First-principles data

4H-carborundum (P63mc, No. 186), titanium on the silicon site next to the hydrogen interstitial, 4H polytype, charge 0, spin 1/2, on the quasi-cubic site of Si, about Cs symmetry, nucleus: Si with 4 C at 1.83 to 1.90 Å, 3.16 Å from the atom with the most spin, mean of 2 alike; DD-PBE0 on HSE06 geometries (remark: this charge is never the stable one; the isotropic part lacks core polarization); A_iso(²⁹Si) -11.1 MHz; axial component b of the ²⁹Si hyperfine tensor (A∥ = a + 2b) -0.81 MHz
diamond cubic Si (Fd-3m), Au on Si's site next to interstitial vanadium (V, which isn't a vacancy), charge +2, spin 1, about C2v symmetry, nucleus: Si with 3 Si at 2.35 to 2.39 Å, 1 V at 2.45 Å and 1 Au at 2.48 Å, 2.45 Å from the atom with the most spin, mean of 2 alike; r2SCAN on HSE06 geometries (remark: the isotropic part lacks core polarization); A_iso(²⁹Si) 40.7 MHz; axial component b of the ²⁹Si hyperfine tensor (A∥ = a + 2b) 6.68 MHz